compound; system; functional; ΔZPE of activation from the adsorbed state [eV]; difference in zero-point vibrational energy between the transition state and the separated reactants [eV]; zero-point vibrational energy correction to the adsorption energy before reaction [eV]; zero-point energy correction to the reaction energy, from separated reactants to product [eV]
H-terminated Si(111) with one H per top-layer Si atom; "etch step H2O2(g) → OH (on its neighbour Si) + OH (on the site's own Si), with the surface's Si-Si (the named bond) parted, which frees SiF3(OH) (the first reaction of H2O2 near the Si-Si back bond of (*Si)SiF3; once the site has reacted with 2 HF), 1.15 nm² cell"; r2SCAN+rVV10; -0.06; -0.01; 0.05; 0.06